| Crystal | Case | Theory | Remark | Oxygen-17 quadrupolar coupling C_Q [MHz] |
|---|---|---|---|---|
| underdense amorphous InGaZnO4 of density 5.24 g/cm³ | O atom (bonded to 1 Ga and 3 Zn at 1.90 to 2.00 Å), sample 4, generated by quenching, no defect introduced | r²SCAN with semicore states | such values missed their lab check; a learned potential made the glass | 1.61 |